| compound | system | method | remark | result |
|---|---|---|---|---|
| α-quartz SiO₂ (0001), 9.7 F/nm² | etch step (*O)2SiF2 + Cl(g) → (*O)SiClF2 + *O• (Cl• breaking the Si-O back bond, from the Si side), 1.44 nm² cell | transition-state theory on rev-vdW-DF2//r2SCAN+rVV10 | r2SCAN+rVV10 missed its lab check on barriers; semilocal DFT tends to lower or remove radicals' barriers | log10 of the first-order rate constant in s⁻¹ for reaction of the adsorbed reactant at 25 °C -7.9 |
| H:Si(001)-2×1 | reaction GeH3SiH3(g) + H* → SiH3* + GeH4(g) (exchange with a surface group; the molecule's Si atom gives one of its own H atoms to the leaving group, and takes the surface's) at a surface Si atom, 2.36 nm² cell | transition-state theory on rev-vdW-DF2//r2SCAN+rVV10 | not checked against measurements; a lower path may exist | log10 of the first-order rate constant in s⁻¹ for barrier crossing from the adsorbed state at 800 °C 4.4; log10 of the first-order rate constant in s⁻¹ for barrier crossing from the adsorbed state at 1000 °C 5.8 |